Computed values

| Crystal | System | Method | Remark | ⁶⁹Ga isotropic hyperfine coupling [MHz] | ⁶⁹Ga anisotropic hyperfine parameter b (A∥ = a + 2b) [MHz] |
|---|---|---|---|---|---|
| α-GaN | Fe atom occupying a Ga lattice site next to an O atom occupying a N lattice site, charge +1, spin 5/2, about Cs symmetry, nucleus: Ga with 4 N at 1.94 to 1.95 Å, 3.2 Å from the atom with the most spin, mean of 2 alike | PBEsol on HSE06 geometries | the isotropic part lacks core polarization | 10.3 | 1.46 |